Simulation summary

| Formula | System | Method | Remark | E_pot − E_pot(slab at rest, projectile at ∞) [eV] |
|---|---|---|---|---|
| α-quartz SiO2(0001) with 9.7 geminal silanols per nm², after 6.3 exchanges per nm² of OH for Cl | one impact of a neutral 50 eV Ar atom, incident along the normal, aimed at a point 0.1 Å from the highest Si atom, on a line that passes 1.97 Å from Cl 2.7 Å above the top and 1.32 Å from H 1.7 Å above the top, slab at 0 K, at the moment of the greatest force on the projectile | PBEsol on r²SCAN geometries | not checked against measurements; one trajectory, not a mean | 20.46 |
| bare m-HfO2(-111) surface | one impact of a neutral 50 eV Ar atom, incident at 75° from the normal, on a line that passes 0.52 Å from O at the top and 1.84 Å from Hf 0.9 Å below the top, slab at 0 K, at the moment of the greatest force on the projectile | PBEsol on r²SCAN geometries | not checked against measurements; one trajectory, not a mean | 13.37 |
| β-Si3N4(0001) with 6.0 NH2 and 6.0 NH per nm² | one impact of a neutral 50 eV Ar atom, incident along the normal, on a line that passes 1.55 Å from H 0.1 Å above the top and 0.40 Å from H 0.8 Å below the top, slab at 0 K, at the moment of the greatest force on the projectile | PBEsol on r²SCAN geometries | not checked against measurements; one trajectory, not a mean | 14.26 |
| fluorine-terminated silicon (100) in the 2×1 reconstruction (one F at each end of every dimer) | one impact of a neutral 25 eV Kr atom, normal incidence, b = 1.31 Å and 0.63 Å to Si atoms at 2.5 Å and 3.9 Å below the top respectively, T_s = 0 K, taken at maximum projectile force | r²SCAN | not checked against measurements; one trajectory, not a mean | 10.27 |